Computed values

1. HfAs2O7 (P21/c), Hf on As's site, site 4e at 0.28 0.69 0.57: r2SCAN with HSE06 band edges ε(−/0) − Ev 1.79 eV, Ec − ε(−/0) 4.46 eV
2. Ag3AsS4 (Pmn2_1, No. 31), Si_As: r2SCAN with HSE06 band edges ε(−/0) − Ev 0.12 eV, Ec − ε(−/0) 1.44 eV
3. Te2O3F2 (P-1, No. 2), C_O, atomic position 2i: 0.01, 0.87, 0.7: DFT-HSE06 (remark: further charges may be stable) ε(2+/4+) − Ev 1.64 eV, Ec − ε(2+/4+) 3.02 eV, ε(2−/2+) − Ev 2.75 eV, Ec − ε(2−/2+) 1.91 eV
4. monoclinic ZrO2 (P2_1/c, No. 14), N_O-Hf_Zr pair: DFT-r2SCAN (remark: Hf_Zr–N_O(+5) may not be converged) ε(4+/5+) − Ev 0.20 eV